DFT results

Calculations on a neutral In vacancy (site 2 of 4) in In6NAs5 (space group Cm) (36-atom cell, from the pure elements) with DFT-r2SCAN yield an energy of formation of 3.61 eV.
With DFT-PBEsol, we obtain for a neutral Pd-on-Au antisite in Pd6AuZn (space group P4/mmm) (32-atom cell, from the pure elements) an energy of formation of 0.15 eV.
Calculations on the (110) face of Ni3In4 intermetallic (space group C2/m) (t_film = 11.6 Å) with HISS yield a calculated bandgap energy of 0.00 eV.
Calculations on the (110) face of cesium thallium ruthenium fluoride Cs2TlRuF6 (space group Fm-3m) (t_film = 13.0 Å) with DFT-r2SCAN yield an ionization potential of 3.93 eV.
With r2SCAN+D3(BJ), we obtain for ThBrCl (space group P2_1/m) an avg. interlayer spacing of 7.353 Å.
With MACE-MPA-0+D3(BJ) (machine-learned potential), we obtain for Re substituting for Si in cubic CaSiO3 perovskite (space group Pm-3m) (1 in 8) a ΔE_sub of 6.59 eV.
With DFT-r2SCAN, we obtain for the (0001) surface of CdPbO3 (space group R-3) (10.0 Å film) a surface energy σ of 0.70 J/m^2.
Calculations on a neutral vacant oxygen site (Va_{O}) (site 3 of 5) in Ni2VPO7 (space group Cm) (33-atom cell, μ_i = μ_i(pure element)) with r2SCAN+rVV10 yield an energy of formation of 4.83 eV.
Calculations on the strontium molybdenum fluoride SrMoF6 (space group I4/m) with DFT-r2SCAN (remark: doubtful: it includes the strain energy of another functional's geometry) yield an E_form of -3.27 eV/atom.
With DFT-r2SCAN, we obtain for a germanium-for-arsenic substitution (GeAs) (next to 2 Al and 2 Ga) in gallium aluminum arsenide Ga3AlAs4 (space group P-4m2) (1 of 16 replaced) (remark: doubtful) a ΔE_sub of 1.72 eV.
Calculations on Be2HgZnS4 (space group Cm) with DFT-PBEsol (remark: without LO-TO splitting) yield a highest optical phonon frequency at Γ of 579 cm^-1.
Calculations on Sc6Se2Te3S (space group C2) with DFT-r2SCAN yield a volume per atom of 22.7 Å^3/atom.
With DFT-PBEsol, we obtain for the (10-10) face of tungsten cobalt germanide WCoGe (space group P-62m) (t_film = 10.4 Å) (remark: doubtful: the cells may differ in a second way, such as a distortion that only some of them made, so their differences needn't come from the stated change) a WF of 4.34 eV.
Calculations on AgZnCdAlS4 (space group I-4) with DFT-r2SCAN yield an E_form of -0.92 eV/atom.
Calculations on the (010) face of bismuth tantalum oxide BiTaO4 (space group Cm) (t_film = 7.9 Å) with DFT-r2SCAN yield a surface energy σ of 0.56 J/m^2.
Calculations on the (001) face of Hf5TaRu6 intermetallic (space group Immm) (t_film = 6.8 Å) with SG4 yield a N(E) within ~0.2 eV of E_F of 0.663 states/eV per atom.
With PET-OMat-S+D3(BJ) (machine-learned potential), we obtain for the magnesium chromium tungsten nitride Mg6CrWN8 (space group Cm) a volume per atom of 11.9 Å^3/atom.
With PET-OMat-S (machine-learned potential), we obtain for SrCa3Ge2S8 (space group C2) a G_VRH of 20.32 GPa, an aggregate Young's modulus Y (VRH) of 52.58 GPa, a highest zone-center phonon frequency of the computed cell of 387.7 cm^-1, a mixing energy relative to Ca2GeS4 and Sr2GeS4 in the Fddd structure of 2.523 meV per atom, a ν (Hill average) of 0.294 and a longitudinal sound velocity v_l (polycrystalline) of 5.015 km s⁻¹.
Calculations on the (010) face of mercury zinc telluride HgZn3Te4 (space group Cm) (t_film = 8.7 Å) with DFT-r2SCAN yield a surface energy σ of 0.25 J/m^2.
Calculations on a neutral scandium-on-gallium antisite (ScGa) in Sc2AgGa intermetallic (space group Fm-3m) (32-atom cell, μ_i = μ_i(pure element)) with DFT-HSE06 (remark: doubtful: it includes the strain energy of another functional's geometry) yield an energy of formation of 2.99 eV.
Calculations on Mg2CdHgZn2Te6 (space group C2) with DFT-PBEsol yield a harmonic average of the effective mass of holes over crystal directions of 0.215 m_0, a G_VRH of 15.11 GPa, an aggregate Young's modulus Y (VRH) of 40.50 GPa, a highest zone-center phonon frequency of the computed cell of 272.8 cm^-1, a mixing energy relative to MgHgZnTe3 and MgCdZnTe3 in the Imm2 structure of 0.322 meV per atom and a ν (Hill average) of 0.340.
With r2SCAN+D3(BJ), we obtain for Ca2SCl2 (space group R-3m) a G_VRH of 14.69 GPa, an aggregate Young's modulus Y (VRH) of 36.91 GPa, an elastic tensor component C11 of 72.04 GPa, an elastic tensor component C12 of 17.97 GPa, an elastic tensor component C13 of 11.49 GPa and an elastic tensor component C33 of 27.76 GPa.
With r2SCAN+SOC, we obtain for Sc2GeTe (space group R3m) a N(E) within ~0.4 eV of E_F of 0.267 states/eV per atom.
With DFT-r2SCAN, we obtain for the (100) surface of MgCu5 (space group C2/m) (11.6 Å film) a N(E) within ~0.2 eV of E_F of 0.344 states/eV per atom.
With HSE06+D3(BJ), we obtain for SnSTe (space group Pmc2_1) a N(E) within ~0.4 eV of E_F of 0.108 states/eV per atom.
With PET-OMAD-S (machine-learned potential), we obtain for the (11-20) surface of KLi2LuSb2 (space group P-3m1) (11.5 Å film) a surface energy σ of 0.52 J/m^2.
With DFT-PBEsol, we obtain for the (100) surface of ScPdCu (space group Cmcm) (8.5 Å film) a surface energy σ of 1.63 J/m^2.
With WC, we obtain for a copper-for-tin substitution (CuSn) in L12 Pt3Sn (Cu doping level: 25%) a N(E) within ~0.4 eV of E_F of 0.693 states/eV per atom.
With DFT-r2SCAN, we obtain for the (11-20) Y2TeS surface (space group R3m) (t_film = 7.9 Å) a N(E) within ~0.2 eV of E_F of 0.646 states/eV per atom.
With DFT (LDA), we obtain for the (100) face of PtAl3 intermetallic (space group Pnma) (t_film = 6.8 Å) a WF of 4.27 eV.
With DFT-HSE06, we obtain for a chlorine-for-selenium substitution (ClSe) (site 2 of 2) in LaCu2BiO2Se2 (space group P4mm) (1 of 8 replaced) a calculated largest energy gap near the Fermi level of 0.583 eV and a calculated energy separation between the highest filled and lowest empty states of 0.000 eV.
With DFT-HSE06, we obtain for Ba2CaRuO6 (space group I4/m) (remark: not the ground state) a N(E) within ~0.4 eV of E_F of 0.062 states/eV per atom, a spin polarization around the Fermi energy of 84.33 % and a maximum spin magnetic moment on a single atom of 1.163 Bohr magnetons.